FeRuSi2 [Fm-3m] by DFT-PBE => enthalpy of formation -0.50 eV/atom
BaMg2FeTe4Br [I4/mcm] by DFT-PBE => enthalpy of formation -0.72 eV/atom
Al2Ga2Nd [I4/mmm, No. 139] by DFT-r2SCAN => enthalpy of formation -0.51 eV/atom
Cs2Li2Zn3Se5 [Cm] by DFT-r2SCAN => enthalpy of formation -1.14 eV/atom
Sn2Cs2S5 [C2/c, No. 15] by r²SCAN+rVV10 => enthalpy of formation -0.92 eV/atom
AlCu3Ti2 [P6_3/mmc, No. 194] by DFT-r2SCAN => enthalpy of formation -0.28 eV/atom
Ni23Mg6 [Fm-3m, No. 225] by DFT-r2SCAN => enthalpy of formation -0.05 eV/atom
Rh2UO6 [P42/mnm] by DFT-r2SCAN => enthalpy of formation -1.99 eV/atom